DFT results

Crystal & Space group & Case & Theory & Calculated VBM–CBM gap [eV] \\
\hline
columbite-type Nb₂CdO₆ & - & - & HSE06 & 5.16 \\
Mg₃CaSi₄O₁₂ & C2 & - & HSE06 & 6.78 \\
Ti₁₆MgSr₇Ba₈O₄₈ & I4/mmm & - & r2SCANh & 3.08 \\
ordered In₀.₄₃₇₅Ga₁.₅₆₂₅O₃ & Cm & no spin & B3LYP & 3.51 \\